Computed values

Q: What does HSE06 on r²SCAN geometries give for an O atom (bonded to 2 In and 2 Ga at 1.98 to 2.22 Å) in amorphous InGaZnO<sub>4</sub> (defect-free quenched configuration #4) (remark: such values missed their lab check; a learned potential made the glass; the sign means little, as η is near 1)?
A: The NQCC C_Q for ¹⁷O is 1.25 MHz.